Computed values

Nb2MoCr (P4/mmm, #123) by r²SCAN -> bulk modulus 175 GPa